DFT results

V_{N}^{×} in Ti4ScN6 in Cmcm, No. 63 was studied in r²SCAN, where its change of the net moment by a vacancy equals 0.00 μB.